Calculated properties

r2SCAN meta-GGA run on tetragonal GaCu4Pt5 (P4/mmm) finished: mean atomic volume = 13.7 Å³ per atom
r2SCAN meta-GGA run on YCo4In6 (C2) finished: mean atomic volume = 19.6 Å³ per atom
r²SCAN+rVV10 run on monoclinic CrCsP2Se6S (C2) finished: mean atomic volume = 27.7 Å³ per atom
r2SCAN meta-GGA run on rhombohedral ScLaSe2 (R3m) finished: mean atomic volume = 24.4 Å³ per atom
r2SCAN meta-GGA run on tetragonal Al4Fe5Nb (P4/mmm) finished: mean atomic volume = 12.9 Å³ per atom
r²SCAN+rVV10 run on rhombohedral Bi3TmTl4S8 (R-3m) finished: mean atomic volume = 26.3 Å³ per atom
r²SCAN+U+rVV10 run on CsV2Cl6 (C2/m) finished: mean atomic volume = 29.8 Å³ per atom
r2SCAN meta-GGA run on orthorhombic PdCaF5 (Immm) finished: mean atomic volume = 15.6 Å³ per atom